DFT results

B3LYP-D4/C-PCM with 12 explicit outer waters run on [CuBr₂(H₂O)₃]⁰(aq), square pyramid, multiplicity 2 finished: average Cu–Br bond length = 2.536 angstrom, mean Cu–O(aqua) distance = 2.073 angstrom, number of hydrogen bonds donated to outer-sphere water molecules = 6, number of H-bonds accepted by the solute from the outer waters = 5